Calculated properties

BaPH (R3m, #160) was studied in RPA@r²SCAN, where its ΔH_f equals -0.88 eV/atom.
Ti₄RuAlC₂ (P6̄m2, #187) was studied in r2SCAN meta-GGA, where its ΔH_f equals -0.75 eV/atom.
NaTlCu₂Te₂ (P3̄m1, #164) was studied in PET-OMAD-S (machine-learned potential), where its ΔH_f equals -0.26 eV/atom.
Within DFT (PBEsol), Mn₃NiAs (P4̄m2, #115) (remark: doubtful) is found to have a ΔH_f of 0.53 eV/atom.
ordered CuS₀.₅Te₀.₅ (R3m, #160) was studied in AM05 (remark: doubtful: it includes the strain energy of another functional's geometry), where its ΔH_f equals -0.05 eV/atom.
SnB₂ZrS₃O₃ (P1, #1) was studied in HSE06 hybrid DFT, where its ΔH_f equals -1.66 eV/atom.
MnCo₂Ga₃ (P4/mmm, #123) was studied in HSE06 hybrid DFT (remark: doubtful), where its ΔH_f equals -0.14 eV/atom.
Zr₂HfC₂N (P3̄m1, #164) was studied in PET-OMAD-S (machine-learned potential), where its ΔH_f equals -1.36 eV/atom.
Within r2SCAN meta-GGA, Ga₄AlAs₃N₂ (C2, #5) is found to have a ΔH_f of -0.45 eV/atom.
Cu3AgCl4 (I-42m) was studied in DFT-LDA (remark: doubtful: it includes the strain energy of another functional's geometry), where its ΔH_f equals -0.46 eV/atom.
Within SCAN, Cd2GeSe4 (I-4) (remark: doubtful: it includes the strain energy of another functional's geometry) is found to have a ΔH_f of -0.51 eV/atom.
Within SOGGA, ZrGa₂ (Cmcm, #63) is found to have a ΔH_f of -0.53 eV/atom.
Within DFT-LDA, Mn3Ge (P63/mmc) (remark: doubtful: it includes the strain energy of another functional's geometry) is found to have a ΔH_f of -0.03 eV/atom.
Within r²SCAN+D3(BJ), Au2HgCl3I (P1) (remark: doubtful: it includes the strain energy of another functional's geometry) is found to have a ΔH_f of -0.41 eV/atom.
Within r2SCAN meta-GGA, ordered W₀.₅Mo₀.₅Ru (P4/mmm, #123) is found to have a ΔH_f of 0.08 eV/atom.
Within MACE-MPA-0 (machine-learned potential), MoCu (Pmma, #51) is found to have a ΔH_f of 0.18 eV/atom.
ordered Ta₀.₅Nb₀.₅Mo₄ (P1̄, #2) was studied in optB88-vdW (remark: doubtful: it includes the strain energy of another functional's geometry), where its ΔH_f equals -0.09 eV/atom.
Within HSE06 hybrid DFT, Ag₃Ga (Pm3̄m, #221) is found to have a ΔH_f of -0.02 eV/atom.
beta-Ti₃Au was studied in DFT (PBEsol), where its ΔH_f equals -0.42 eV/atom.
KCa₂InCl₆ (R3, #146) was studied in DFT-LDA, where its ΔH_f equals -2.21 eV/atom.
Hg₂Zn₅S₅Te₂ (R3m, #160) was studied in DFT (PBEsol), where its ΔH_f equals -0.47 eV/atom.
TaNbRh₄Al₆ (I4/mmm, #139) was studied in rev-vdW-DF2, where its ΔH_f equals -0.77 eV/atom.
RbGaH (R3̄m, #166) was studied in HSE06 hybrid DFT (remark: doubtful: it includes the strain energy of another functional's geometry), where its ΔH_f equals -0.16 eV/atom.
Within r2SCAN meta-GGA, Sn2GeSi9 (P3m1) is found to have a ΔH_f of 0.12 eV/atom.